Computed values

Within optB88-vdW, a two-dimensional structure of TaRe2S5Se is found to have a DOS near EF (about ±0.2 eV) of 0.407 states/eV per atom. Within WC, Fe2CoNi5 (Pmmm) (-0.8% biaxial strain in the (100) plane) is found to have a DOS near EF (about ±0.2 eV) of 0.634 states/eV per atom, a spin polarization ratio near the Fermi energy of -54.97 % and a highest spin magnetic moment among all atomic sites of 2.737 μ_B. FePtNi2 (Cmmm) was studied in RPBE, where its DOS near EF (about ±0.2 eV) equals 1.017 states/eV per atom, its mean Fermi velocity ⟨vF⟩ equals 2.809 10⁵ m/s, its spin polarization ratio near the Fermi energy equals -61.43 % and its highest spin magnetic moment among all atomic sites equals 2.957 μ_B. Within DFT (PBE), ordered InP0.5Sb0.5 (R-3m, #166) (with the lattice vectors of In2AsSb) is found to have a DOS near EF (about ±0.2 eV) of 0.547 states/eV per atom and a mean Fermi velocity ⟨vF⟩ of 7.252 10⁵ m/s.